Calculations on Te replacing As at the interface between In₀.₅Al₀.₅As and the In₀.₅Ga₀.₅As(001) substrate (0.72 x 10^14 cm^-2) with r2SCAN yield an energy of segregation to the interface from within In₀.₅Ga₀.₅As of 0.07 eV and an energy of segregation to the interface from within In₀.₅Al₀.₅As of -0.26 eV.